{"formula": "Cs2AsTe3", "sg": "P21/c", "xc": "HSE", "calculated direct band gap [eV]": 1.51}
{"formula": "CsGeB3O7", "sg": "#33", "xc": "HSE", "calculated direct band gap [eV]": 6.72, "calculated E_gap with SO coupling [eV]": 6.72, "measured": "band gap 5.76 eV"}
{"formula": "BaCaMgAs2", "sg": "#36", "xc": "r²SCAN+rVV10", "calculated direct band gap [eV]": 1.20}
{"formula": "spinel MgRh2O4", "xc": "r²SCANh", "calculated direct band gap [eV]": 2.64, "ρ_calc [g/cm³]": 6.32, "energy relative to the most stable decomposition products [meV per atom]": -32}
{"formula": "Cu2GeTeSe2", "sg": "#36", "xc": "HSEsol", "calculated direct band gap [eV]": 1.01, "ρ_calc [g/cm³]": 5.93, "energy relative to the most stable decomposition products [meV per atom]": 10}
{"formula": "AgSc5S8", "sg": "#216", "xc": "r²SCAN", "calculated direct band gap [eV]": 1.70}
{"formula": "Mg2SnSiAs4", "sg": "#82", "xc": "HSE", "calculated direct band gap [eV]": 1.90}
{"formula": "Ba2TiSi2O8", "sg": "P4bm", "xc": "GGA-PBEsol", "calculated direct band gap [eV]": 4.07}